{"compound": "amorphous SiO2 film surface with an areal OH density of 4.1/nm²", "system": "reaction O-H* + AlMe3 → O-AlMe2* + CH4 (AlMe3 = trimethylaluminium) at a full inhibitor layer of bis(dimethylamino)dimethylsilane (bound by SiMe2(NMe2)2 + H* → SiC4H12N* + C2H7N; 2.1 per nm²), 1.45 nm² cell", "method": "ωB97M-V//r2SCAN+rVV10", "remark": "not checked against measurements; one patch of a glass that a learned potential made; the slab has a lower form", "transition-state energy (relative to the separated reactants) [eV]": 0.02, "activation barrier (from the adsorbed state) [eV]": 1.31, "shift of the transition-state energy by the inhibitor (inhibited less uninhibited surface, each at its best site) [eV]": 0.73, "reaction energy (from the separated reactants to the adsorbed products) [eV]": -1.78, "reaction energy (from the separated reactants to the separated products) [eV]": -1.82}